According to ωB97M-V/C-PCM//B3LYP-D4, HF attack on an InCl2(H2O)-AsH2 cluster representing InAs with In–As bond rupture in aqueous medium (1 M etchant, 3 more waters treated explicitly, bond from the metal to the incoming group forms first) (remark: this method missed its lab check; the metal has fewer neighbors than in many solids, so may react far more easily than its film; the metal may hold too few waters; ωB97M-V's barriers on metals are below measured ones) has a Gibbs free energy barrier at 25 °C (largest rise from the reactants or any preceding minimum) of 85.7 kJ/mol and a log10(k_Eyring/s⁻¹) per bond at 25 °C with 1 mol/L etchant of -2.2.